Computed values

Crystal & Space group & Theory & Result \\
\hline
Fe6CN2 & C2/m & DFT (r2SCAN) & elastic constant C$_{44}$ 91.5 GPa; elastic constant C$_{55}$ 100 GPa; elastic constant C$_{66}$ 89.2 GPa; elastic constant C$_{15}$ -15.4 GPa; elastic constant C$_{25}$ -9.2 GPa; elastic constant C$_{35}$ -5.7 GPa \\
Sr$_3$RhZn$_2$ & Pnma, #62 & DFT (r2SCAN) & N(E$_F$) 0.57 per eV per atom \\